{"formula": "baddeleyite-type hafnium(IV) oxide", "case": "Na substitutional on Hf, q = -3", "xc": "GGA-PBEsol", "dNN(Na–O) [angstrom]": 2.17, "spring constant for stretching between sodium and the closest oxygen atom [eV/Å²]": 3.0, "d(Na–O) for the 2nd closest O atom [angstrom]": 2.19, "radial Na–O force constant kr (2nd closest neighbouring O atom) [eV/Å²]": 2.6, "d(Na–O) for the 3rd nearest O atom [angstrom]": 2.25, "Na–O stretching force constant for the 3rd nearest O atom [eV/Å²]": 1.9}
{"formula": "IGZO (ZnInGaO4)", "sg": "#160", "case": "Na substitutional on Ga, modeled as ordered, charge state q = -2", "xc": "r2SCAN meta-GGA", "sodium–oxygen distance for the 3 closest oxygen neighbors [angstrom]": 2.15, "spring constant along the Na–O axis for each of the 3 nearest O atoms [eV/Å²]": 4.0, "Na–O distance (4th nearest O atom) [angstrom]": 2.17, "spring constant along the line from sodium to the 4th closest oxygen atom [eV/Å²]": 3.5, "Na–O distance (5th nearest O atom) [angstrom]": 2.29, "spring constant along the line from sodium to the 5th closest oxygen atom [eV/Å²]": 1.7}
{"formula": "rutile tin(IV) oxide", "sg": "#136", "case": "Na substitutional on Sn, q = -3", "xc": "HSE06 hybrid DFT", "sodium–oxygen distance for the 2 closest oxygen neighbors [angstrom]": 2.17, "spring constant along the Na–O axis for each of the 2 nearest O atoms [eV/Å²]": 3.4, "distance from Na to each of its 3rd to 6th closest O neighbors [angstrom]": 2.24, "Na–O bond-stretching force constant k (3rd–6th closest O atoms) [eV/Å²]": 2.2}
{"formula": "corundum-type gallium sesquioxide", "case": "Na substitutional on Ga, q = -2", "xc": "r2SCAN meta-GGA", "sodium–oxygen distance for the 3 closest oxygen neighbors [angstrom]": 2.11, "spring constant along the Na–O axis for each of the 3 nearest O atoms [eV/Å²]": 5.2, "Na–O distance (4th to 6th nearest O atoms) [angstrom]": 2.27, "k_stretch(Na–O) for the 4th–6th nearest O [eV/Å²]": 1.7}